DFT results

Q: What does PBEsol (partly with r2SCAN force constants) + T-matrix and Boltzmann transport give for a zinc dopant on a carbon site in zinc blende SiC (defect charge +1, spin moment 3 μ$_{B}$, phonon-electron scattering not included) (remark: the same calculation in r2SCAN missed its lab check on dopants that give free carriers; the defect's scattering is probably a little low; leaves out scattering by the defect's spin or reorientation; may not be converged in the phonon mesh; from a small supercell, whose images affect the defect strongly)?
A: The lattice thermal conductivity at 300 K for a defect concentration of 1 × 10¹⁷ cm⁻³ is 479 W m-1 K-1, the phonon heat conductivity for 1 × 10¹⁸ defects per cubic centimetre at 300 K is 456 W m-1 K-1, the κ$_{lat}$(300 K) at a defect concentration of 1×10¹⁹ cm⁻³ is 365 W m-1 K-1 and the phonon thermal conductivity at 300 K and a defect density of 1 × 10²⁰ cm⁻³ is 191 W m-1 K-1.

Task: estimate the HSE06 (partly with r2SCAN force constants) + T-matrix and Boltzmann transport result for interstitial carbon in alpha-Al$_{2}$O$_{3}$ (No. 167) (direction-averaged, defect charge +4, carrier-phonon scattering not included) (remark: the same calculation in r2SCAN missed its lab check on dopants that give free carriers; the defect's scattering is probably a little low).
Answer: lattice thermal conductivity at 300 K for a defect concentration of 1 × 10¹⁷ cm⁻³ 37.3 W m-1 K-1, phonon heat conductivity for 1 × 10¹⁸ defects per cubic centimetre at 300 K 37.2 W m-1 K-1, κ$_{lat}$(300 K) at a defect concentration of 1×10¹⁹ cm⁻³ 35.7 W m-1 K-1, phonon thermal conductivity at 300 K and a defect density of 1 × 10²⁰ cm⁻³ 27.7 W m-1 K-1 and 300 K lattice thermal conductivity at a defect density of 1E21 cm-3 14.9 W m-1 K-1